First-principles data

## α-cristobalite SiO2(101) with a single-silanol density of 4.9 nm⁻², band of the O-H stretch of weakly hydrogen-bonded OH bonded to Si (one mode per cell) at the reacting site before the step Ta-O-H* + HfCl4 → Ta-O-HfCl3* + HCl (earlier: TaCl5 binds at O-H and loses Cl as HCl, then H2O replaces the grafted group's Cl with OH, releasing HCl (four times)), 1.6 nm² cell
rev-vdW-DF2 results
average length of the bonds undergoing the stretching vibration: 0.981 angstrom

## a-InGaZnO4 surface at a coverage of 6.9 OH/nm², band of the Zn-O stretch of OH bonded to two Zn (one mode per cell) at the reacting site after the step O-AlCl2* + H2O → O-AlCl(OH)* + HCl (earlier: AlCl3 monomer binds at O-H and loses Cl as HCl), 1.2 nm² cell
r²SCAN+rVV10 results
remark: one small patch, and a learned potential made the glass; the product may have lower forms
average length of the bonds undergoing the stretching vibration: 2.015 angstrom